{"compound": "rutile GeO2", "space_group": "P42/mnm", "system": "Cu on Ge's site, charge -2, spin 1/2, about C2h symmetry, nucleus: Ge with 6 O at 1.79 to 1.93 Å, 3.44 Å from the atom with the most spin, mean of 4 alike", "method": "PBEsol on HSE06 geometries", "remark": "the isotropic part lacks core polarization", "isotropic ⁷³Ge hyperfine coupling a [MHz]": 15.5, "axial ⁷³Ge hyperfine coupling b (A∥ = a + 2b) [MHz]": -0.10}
{"compound": "wurtzite GaN with Zn on 12.5% of the cation sites and Ge on 12.5% of the cation sites", "system": "stress-free, one quasi-random Ga36Zn6Ge6N48 cell", "method": "r²SCAN+rVV10", "volume per cation site [Å³]": 22.70, "c/a ratio": 1.630, "mean internal parameter u": 0.3766}
{"compound": "magnesium monoxide", "space_group": "Fm3̄m, No. 225", "system": "Pb incorporated on the Mg sublattice, charge +1, spin 1/2, about Oh symmetry, nucleus: Mg with 6 O at 2.03 to 2.11 Å, 4.27 Å from the atom with the most spin, mean of 6 alike", "method": "hybrid DFT (HSE06)", "remark": "the isotropic part lacks core polarization", "principal ²⁵Mg hyperfine value (smallest in size) [MHz]": -3.38, "principal ²⁵Mg hyperfine value (middle in size) [MHz]": -3.38, "principal ²⁵Mg hyperfine value (largest in size) [MHz]": -4.56}
{"compound": "non-crystalline In–Ga–Zn oxide with [In]:[Ga]:[Zn] = 2:1:3", "system": "O atom (neighbours Zn at 1.91 Å (which has 4 O), Zn at 1.91 Å (4 O), Zn at 1.96 Å (4 O), Zn at 2.30 Å (5 O); 2.58 Å from the defect) at an O vacancy (charge +2; the missing O was bonded to 1 In and 2 Zn; nearest metals Zn at 2.2 Å, Zn at 2.3 Å, In at 2.4 Å, Zn at 3.1 Å and In at 3.1 Å)", "method": "r²SCAN with half a core hole", "remark": "such values missed their lab check; a learned potential made the glass", "shift of the onset of the O K-edge absorption (relative to the same atom without the defect) [eV]": -0.25, "shift of the centroid of the O K-edge absorption (relative to the same atom without the defect) [eV]": 0.01}